When tungsten cobalt silicide (WCoSi) in Ama2 is calculated with DFT (r2SCAN), the bulk modulus is 304 GPa.